First-principles data

a Ge dangling bond (backed by two Ge and one Si) with added OH near the interface of SiO2 on relaxed Si0.25Ge0.75(001), 0.5 Å into the Si0.25Ge0.75 from interface 2 by HSE06 (remark: one site in one model; one charge is only metastable; a lower structure may be missing; the passivant doesn't stay bonded at the defect; the defect moves or rebonds away from this site; its rebonding leaves an atom further out short of a bond; this method missed its lab check) -> 0/-2 CTL relative to the Si₀.₂₅Ge₀.₇₅ VBM 1.06 eV